| compound | symmetry | system | method | E_vac − E_VBM [eV] |
|---|---|---|---|---|
| In4GeSb2Te | I-42m, #121 | (001) surface plane, terminated by half a plane of Sb over 2 In, from the bulk band edges | HSE06 hybrid DFT | 4.94 |